Calculated properties

| Formula | Symmetry | Functional | Remark | Energy of mixing from YPdAs and YNiAs in the Pnma structure [meV/atom] |
|---|---|---|---|---|
| orthorhombic Y2NiPdAs2 | Pmc2_1, orthorhombic | SevenNet-l3i5 (machine-learned potential) | doubtful: the cell and its end members may not have kept one structure | 18.23 |